{"formula": "cubic ordered ZnS₀.₂₅Se₀.₇₅", "sg": "No. 215", "case": "at 4 GPa", "xc": "DFT-r2SCAN", "lattice constant a [Å]": 5.499, "density [g/cm³]": 5.299, "mean distance to the nearest neighbour [Å]": 2.348, "shortest distance from S to its first shell of neighbours [Å]": 2.315, "longest distance from S to its first shell of neighbours [Å]": 2.315, "change in volume [%]": -5.126}
{"formula": "orthorhombic ZrSi₂C₃", "sg": "No. 44", "xc": "DFT-PBEsol", "bulk modulus [GPa]": 187}
{"formula": "trigonal H₂As₂ZrO₆", "sg": "No. 164", "xc": "HSE06+D3", "remark": "without LO-TO splitting", "highest zone-center phonon [cm⁻¹]": 2345}
{"formula": "hexagonal YSH", "sg": "No. 194", "case": "-2% biaxial strain in the (11-20) plane", "xc": "DFT-r2SCAN", "volume [Å³ per atom]": 14.7}
{"formula": "orthorhombic Li₅AgCu₄", "sg": "No. 65", "xc": "PET-OMat-S (machine-learned potential)", "volume [Å³ per atom]": 13.9}
{"formula": "trigonal CsRbLiInH₆", "sg": "No. 156", "case": "+1.6% biaxial strain in the (0001) plane", "xc": "DFT-r2SCAN", "static dielectric constant": 10.4}
{"formula": "hexagonal BaPtS", "sg": "No. 194", "xc": "PET-OMAD-S (machine-learned potential)", "shear modulus (Hill average) [GPa]": 37.20, "Young's modulus (Hill average) [GPa]": 96.61, "elastic constant C11 [GPa]": 153.4, "elastic constant C12 [GPa]": 79.07, "elastic constant C13 [GPa]": 38.42, "elastic constant C33 [GPa]": 118.5}
{"formula": "tetragonal K₃VO₈", "sg": "No. 121", "xc": "DFT-r2SCAN", "static dielectric constant": 9.4}
{"formula": "tetragonal Sc₂TiInO", "sg": "No. 123", "xc": "SevenNet-0 (machine-learned potential)", "remark": "doubtful: it relaxed to a cell whose proportions differ from the given one's by over 8%", "elastic constant C44 [GPa]": 26.27, "Poisson's ratio (Hill average)": 0.339, "longitudinal speed of sound in a polycrystal [km/s]": 5.239, "transverse speed of sound in a polycrystal [km/s]": 2.588, "elastic Debye temperature [K]": 336.4}
{"formula": "tetragonal ScRh₂PtB", "sg": "No. 123", "case": "on the lattice of ScRh2NiB", "xc": "PET-OMat-S (machine-learned potential)", "lowest optical phonon at the zone centre (negative if imaginary) [cm⁻¹]": 53.14}
{"formula": "YMnSi", "sg": "P4/nmm", "case": "on the lattice of LaMnSi", "xc": "vdW-DF-cx", "magnetic moment [μB per atom]": 0.67}
{"formula": "rhombohedral BaPbTe₂", "sg": "No. 166", "xc": "DFT-PBEsol", "hole mass (harmonic mean over directions) [m_e]": 0.346, "shear modulus (Hill average) [GPa]": 19.65, "Young's modulus (Hill average) [GPa]": 50.24, "elastic constant C11 [GPa]": 61.95, "elastic constant C12 [GPa]": 18.39}